Computed values

We ran DFT-r2SCAN on neutral tin on the tellurium site (SnTe) in Y10Sn3Te3 (space group #189) (32-atom host supercell) and found that its average outward displacement of the defect's nearest neighbors is -0.011 Å and its greatest distance moved by any host atom is 0.050 Å. We ran PET-MAD-S 1.6 (machine-learned potential) on Cu2AlBSe4 (space group I-4) and found that its bulk modulus B is 75 GPa. When antimony at the iridium position (SbIr) in IrN2 (space group #14) (site fraction 1/16) is calculated with DFT (LDA) (remark: doubtful: it includes the strain energy of another functional's geometry), the energy of substitution is 1.75 eV. We ran DFT-HSE06 on a neutral Se vacancy in Cd3ZnSe4 (space group P-43m) (32-atom cell, from the pure elements) (remark: doubtful: it includes the strain energy of another functional's geometry) and found that its formation enthalpy is 2.87 eV.